Computed values

HfO2(-111) (monoclinic, hydroxylated, 2.3 terminal OH nm⁻² + 2.3 bridging OH nm⁻²), surface O atom (bonded to Hf, and to Ti of the adsorbate; accepting an H bond from O; 0.1 Å above the adsorbate-free surface's top heavy atom) beside the adsorbed product of the step O-H* + TiCl4 → O-TiCl3* + HCl, adsorbate coverage of 0.76 per nm² | r2SCAN+rVV10 (remark: the product may have lower forms) | bond length O-Hf: 2.12 Å | bond length O-Ti (to the adsorbate): 1.73 Å | hydrogen-bond length from H to its acceptor (accepted from O): 2.00 Å